Y2HfO5 (Cmcm, orthorhombic), temperature: 300, grain: 20, mass of: Y, mass: 27.0 / Boltzmann equation in the hybrid HSE06, with Y's mass set to 27 / ⟨κl⟩ (300 K, BTE, HSE06, one element assigned a different mass): 11.40 W/(m K) / lattice thermal conductivity along the most conductive direction at 300 K from the Boltzmann transport equation (HSE06, atomic mass of one element changed): 13.40 W/(m K) / smallest principal value of the HSE06 BTE lattice thermal conductivity tensor at 300 K with the mass of one element artificially altered: 8.22 W/(m K) / lattice thermal conductivity anisotropy ratio κ_max/κ_min at 300 K (BTE, HSE06, one element's mass changed): 1.63 / average isotopically pure lattice thermal conductivity at 300 K (BTE, HSE06, atomic mass of one element changed): 11.44 W/(m K) / average phonon linewidth-to-frequency ratio at 300 K from the HSE06 Boltzmann transport equation with the mass of one element altered: 1.49 %
MgZnPtO4 (Imma, orthorhombic), (101) surface plane / DFT (r2SCAN) (remark: may be polar) / specific surface energy: 1.77 J m⁻²
Cu2TiAl (Fm-3m, cubic), start: PBEsol / G0W0@PBEsol / Z(EF) from PBEsol-based G0W0: 0.65 / quasiparticle band narrowing at the Fermi energy (G₀W₀ on top of PBEsol): -9 % / occupied bandwidth from G₀W₀ on top of PBEsol: 10.16 eV
Zr6CN3 (R3, rhombohedral), (10-17) surface plane / r2SCAN+rVV10 / specific surface energy: 2.52 J m⁻²
Li3YIn4 (Fmm2) / DFT (r2SCAN) / net magnetic moment μ: 0.00 μB/atom
BaSn3 (P63/mmc, hexagonal) / anisotropic Eliashberg theory in r2SCAN / superconducting transition temperature from anisotropic Eliashberg theory with the r2SCAN functional: 2.8 K
BaSr3Ti4O12 (I4mm, tetragonal) / HSE06, on the structure from r2SCANh / ε∞ (HSE06): 4.98
SrRu2O8 (R-3, rhombohedral) / DFT (r2SCAN) / net magnetic moment μ: 0.18 μB/atom